Calculated properties

crystal, symmetry, case, theory, volume [Å³ per atom]
ScO2, P-1, +2% uniaxial strain along [001], GGA-PBEsol, 10.9
cubic MgScIrPt, F-43m, -, r²SCAN, 16.1